formula & symmetry & case & functional & remark & electron affinity [eV] & experiment \\
\hline
orthorhombic Ba(NH$_{3}$)(BH$_{4}$)$_{2}$(101) surface & Pnma, no. 62 & terminated by 2 H over a half layer of H and H, from the bulk band edges & DFT (r2SCAN) & - & 0.76 & - \\
rhombohedral Mg$_{3}$IrO$_{6}$(11$\bar{2}$0) surface & R$\bar{3}$, no. 148 & terminated by O over Mg, from the bulk band edges & DFT (r2SCAN) & - & 5.54 & - \\
Ba2FeTaO6 & Fm-3m & (100) surface, ending in FeTaO4 over Ba2O2, from the bulk band edges & hybrid DFT (HSE06) & - & 3.95 & - \\
triclinic Cu$_{2}$ZnSnSe$_{3}$S(1$\bar{1}$0) surface & P1, no. 1 & terminated by ZnSe over CuSe, from the bulk band edges & hybrid DFT (HSE06) & - & 5.23 & - \\
rhombohedral ZrNBr (zirconium nitride bromide) & R$\bar{3}$m, no. 166 & (0001) facet, terminated by Br over Zr, from the bulk band edges & r2SCAN+rVV10 & - & 4.66 & - \\
tetragonal NaGdO$_{2}$(100) surface & I4$_{1}$/amd, no. 141 & terminated by NaGdO$_{2}$ over NaGdO$_{2}$, from the bulk band edges & hybrid DFT (HSE06) & - & -0.12 & - \\
monoclinic KCa(NH$_{2}$)$_{3}$(100) surface & P2$_{1}$/c, no. 14 & terminated by a half layer of H over a half layer of H and N, from the bulk band edges & hybrid DFT (HSE06) & - & 0.85 & - \\
cubic Zr$_{3}$SnO$_{8}$(211) surface & P$\bar{4}$3m, no. 215 & terminated by O (out of ZrSnO$_{2}$) over O, a half layer of O and 2 Zr, from the bulk band edges & DFT (r2SCAN) & - & 3.27 & - \\
orthorhombic Cd$_{2}$GeP$_{4}$(100) surface & Pnma, no. 62 & terminated by Cd$_{2}$GeP$_{2}$ over 2 P, from the bulk band edges & DFT (r2SCAN) & - & 4.24 & - \\
α-sodium metathioantimonite(001) surface & - & terminated by NaSbS$_{2}$ over NaSbS$_{2}$, from the bulk band edges & DFT (r2SCAN) & - & 3.57 & - \\
Sr3Sn2O7 & Cmcm & (111) surface, ending in O over 2 Sr, from the bulk band edges & DFT (r2SCAN) & - & 1.71 & - \\
monoclinic LiYSiO$_{4}$(001) surface & P2$_{1}$/c, no. 14 & terminated by a half layer of O over O, from the bulk band edges & hybrid DFT (HSE06) & - & 1.66 & - \\
hexagonal boron nitride(0001) surface & - & terminated by BN over BN, from the bulk band edges & r2SCAN+rVV10 & - & 1.98 & BN (cubic, F-43m): electron affinity = -0.3 eV \\
triclinic rubidium niobate(010) surface & - & terminated by a half layer of Rb over O, from the bulk band edges & hybrid DFT (HSE06) & - & -0.38 & - \\
monoclinic In$_{2}$GeSe$_{4}$(100) surface & C2/m, no. 12 & terminated by a half layer of Ge over Se, from the bulk band edges & hybrid DFT (HSE06) & - & 4.43 & - \\
trigonal Mn$_{2}$TiS$_{6}$(0001) surface & P$\bar{3}$m1, no. 164 & terminated by S over Mn, S and S, from the bulk band edges & hybrid DFT (HSE06) & - & 5.57 & - \\
tetragonal Hf$_{2}$NiRuSb$_{2}$(101) surface & I$\bar{4}$2d, no. 122 & terminated by a half layer of HfSb over Ru, HfSb and Ni, from the bulk band edges & DFT (r2SCAN) & - & 3.47 & - \\
Sr2PtSbO6 & C2/m & (100) surface, ending in Sr over O, from the bulk band edges & hybrid DFT (HSE06) & The ionisation energy lies outside the usual range, so it may be wrong & 0.47 & - \\
monoclinic MoMn$_{2}$P$_{12}$(10$\bar{1}$) surface & C2/c, no. 15 & terminated by P over 3 P, from the bulk band edges & hybrid DFT (HSE06) & - & 4.87 & - \\
cubic Ba$_{2}$BiScO$_{6}$(100) surface & Fm$\bar{3}$m, no. 225 & terminated by Ba$_{2}$O$_{2}$ over BiScO$_{4}$, from the bulk band edges & DFT (r2SCAN) & - & 1.79 & - \\
orthorhombic NiTi$_{2}$O$_{5}$(001) surface & Cmcm, no. 63 & terminated by a half layer of NiO over O, from the bulk band edges & r2SCAN+U & - & 3.43 & - \\
orthorhombic CsCu$_{2}$Br$_{3}$(010) surface & Cmcm, no. 63 & terminated by a half layer of Cu over 2 Br, from the bulk band edges & r2SCAN+rVV10 & - & 3.27 & - \\
tetragonal ordered ZnSn$_{0.5}$Ge$_{0.5}$As$_{2}$(001) surface & I$\bar{4}$, no. 82 & terminated by a half layer of As over ZnSn, from the bulk band edges & hybrid DFT (HSE06) & - & 4.35 & - \\
monoclinic CaY$_{2}$Se$_{2}$S$_{2}$(10$\bar{1}$) surface & P2/m, no. 10 & terminated by a half layer of YS$_{2}$ over Se, from the bulk band edges & hybrid DFT (HSE06) & - & 4.20 & - \\
rhombohedral Ta$_{2}$O$_{3}$(SeO$_{4}$)$_{2}$(0001) surface & R$\bar{3}$m, no. 166 & terminated by O over Se, from the bulk band edges & r2SCAN+rVV10 & - & 6.16 & - \\
HgCdS2 & Pmn21 & (010) surface, ending in HgS over HgS, from the bulk band edges & hybrid DFT (HSE06) & - & 5.10 & - \\
orthorhombic LiNdTi$_{2}$O$_{6}$(010) surface & Pmc2$_{1}$, no. 26 & terminated by 2 O over O and Li, from the bulk band edges & DFT (r2SCAN) & 4f levels left out & 3.55 & - \\
monoclinic Sb$_{4}$(P$_{2}$Se$_{6}$)$_{3}$(100) surface & P2$_{1}$/c, no. 14 & terminated by Se (out of 3 Se) over Sb, P, Se, 2 Se (out of 3 Se) and Se, from the bulk band edges & r2SCAN+rVV10 & - & 3.95 & - \\
Ca2MgSi2O7 & P21/c & (100) surface, ending in half a plane of O over Ca, from the bulk band edges & hybrid DFT (HSE06) & - & 0.75 & - \\
tetragonal AgCuIn$_{2}$S$_{4}$(102) surface & I$\bar{4}$2m, no. 121 & terminated by S over AgCuIn$_{2}$S$_{2}$, from the bulk band edges & hybrid DFT (HSE06) & - & 4.92 & - \\
FeVMoO7 & P-1 & (010) surface, ending in O over FeO4, from the bulk band edges & r2SCAN+U & - & 5.12 & - \\
trigonal TiP$_{2}$O$_{6}$F$_{2}$(0001) surface & P$\bar{3}$m1, no. 164 & terminated by F over P, from the bulk band edges & r2SCAN+rVV10 & - & 5.37 & - \\